Calculated properties

Rb2TeBr6 in I4/m, (101) surface, 12.4 Å film by HSE06 => electron affinity 3.62 eV
Ti11PbAl4O2 in Pm, far pair by r2SCAN+rVV10 (remark: doubtful: it includes the strain energy of another functional's geometry) => interaction energy of the pair (negative for attraction) -0.407 eV
Ni2PtCo3Fe4(010) slab in Amm2, 3.6 Å film by HISS => net moment 2.08 μB per atom
Ni3Co4Ir in P3m1 by MACE-MPA-0 (machine-learned potential) => volume 11.7 Å³ per atom
Ta4WCrZr2C8 in P-1 by r2SCAN => energy of formation -0.62 eV per atom
FeIr2Rh in Pmm2, (110) surface, 4.3 Å film by optB88-vdW (remark: not the ground state) => calculated band gap 0.00 eV
MoV2B4 in Immm, gallium atom occupying a boron lattice site (9-fold site), 1 in 20 by r2SCAN => lattice constant a 3.052 Å, lattice constant b 3.112 Å, lattice constant c 13.45 Å, mean distance from the doped site to its 2 nearest neighbours 2.020 Å, change in volume per atom 3.228 %
Cu3Si2(10-11) slab in R-3m, 9.3 Å film by r2SCAN+D4 => calculated band gap 0.00 eV
Ga3NAs2 in C2221, indium atom occupying a gallium lattice site (next to 2 N), 1 in 12 by r2SCAN+rVV10+SOC => substitution energy 0.41 eV
MnMg2Se3(100) slab in Imm2, 8.4 Å film by LDA (remark: not the ground state) => ionization potential 5.61 eV
CsTe2O6 in Fd-3m, neutral hydrogen at an interstitial site, 36-atom cell by r2SCAN => largest shift of a host atom 0.843 Å
Mo2Sn2S7Te in Cm, tungsten atom occupying a molybdenum lattice site, 1 in 6 by HSE06 => density of states within about 0.4 eV of the Fermi level 0.205 states/eV per atom
ScOBr, zirconium atom occupying a scandium lattice site in a sheet, 1 in 8 by HSE06 => substitution energy 2.27 eV
Hf3Ti2VN6 in P3m1, neutral N vacancy (site 4 of 6), 48-atom cell by r2SCAN+rVV10 => spin polarisation near the Fermi level 25.79 %, largest spin moment on one atom 1.601 μB
Rb2PBr5(100) slab in I4mm, 15.4 Å film by WC (remark: doubtful: it includes the strain energy of another functional's geometry) => surface energy 0.12 J/m²
GaRh2V(110) slab in P4/mmm, 3.9 Å film by r2SCAN+SOC => work function 4.61 eV